At the PET-OMat-S (machine-learned potential) level, Mg3CdO4 in Pm-3m (+2% biaxial strain in the (001) plane) shows a volume of 11.2 A^3/atom.
According to PBE, PbSi5Ge6 in P3m1 has a lattice parameter a of 4.015 Å, a c lattice constant of 20.17 Å, a theoretical density of 4.619 g/cm³ and an average nearest-neighbor distance ⟨d_NN⟩ of 2.455 Å.
According to PBEsol, Pb2SbF in P4/mmm (on the lattice of Ba2SbF) has a bulk modulus of 15 GPa.
According to PBE, ordered Mg₀.₅Zn₀.₅O in R-3m (+2.4% shear strain between [11-20] and [1-100]) has a calculated band gap of 2.02 eV. In experiments on Mg0.5Zn0.5O (alloy), the band gap is 4.5 eV (film, metastable solid solution).
At the PBE level, MnFe₂Co₂ in Fmmm (-2% biaxial strain in the (001) plane) shows a first-shell Mn bond distance (max.) of 2.452 Å and an ε_zz (z normal to the (001) plane) of 1.393 %.
According to PBEsol, Mg2InPO2 in I4/mmm has a volume of 14.4 A^3/atom.
At the PBEsol level, an atomically thin sheet of Sb₂SeS₂ shows an ionization potential of 5.54 eV.
According to PBE+D3(BJ), kochkarite (PbBi₄Te₇) (-1.5% biaxial strain in the (0001) plane) has a volume of 32.9 A^3/atom.